At the r²SCAN+rVV10 level, antipolar Pbca-HfO₂ with 12.5% of the host cations replaced by aluminum and 3.12% of the oxygen sites left vacant to compensate (stress-free, one quasi-random Hf28Al4O62 cell) (remark: not checked against measurements; a more distorted form of the stress-free polar phase is lower) shows a relative energy with respect to the ferroelectric Pca2_1 phase of -3.7 meV per formula unit.
At the r²SCAN+rVV10 level, HF-adsorbed rutile TiO₂(110) (surface density 3.5 HF nm⁻², no preadsorbed species) (1.15 nm² cell) (remark: a rebuilt layer, which a real surface needn't reach; from a provisional projection; sensitive to the slab's thickness) shows a ⟨ICOHP⟩ of F–Ti bonds, added F bound to 2 Ti of -3.22 eV and an avg. F-Ti bond order from ICOBI, added F on 2 Ti of 0.38.
According to PBE0-D3(BJ)/SMD//B3LYP-D4 with 12 explicit outer waters, the anation of aqueous [TiF₄(H₂O)₂] by F⁻ to give [TiF₅(H₂O)]⁻ and H₂O (remark: the same calculation in ωB97M-V/SMD missed its lab check; the method's mean absolute error on like measurements is 2.2 log units) has a log10 of the stability constant at 25 °C of 5.7.
At the transition-state theory on rev-vdW-DF2//r²SCAN+rVV10 level, tetrakis(dimethylamido)zirconium adsorbed on a full inhibitor layer of acetic acid (bound by AcOH + OH* → C2H3O2* + H2O; 4.5 per nm²), less one molecule per cell, on m-ZrO₂(1̄11) hydroxylated with 4.5 bridging OH nm⁻² (1.33 nm² cell, gas at 10 Pa) (remark: not checked against measurements; with estimated vibrations) shows a common logarithm of the fraction of sites occupied by the intact molecule at equilibrium at 250 °C, disregarding reactions of -10.6.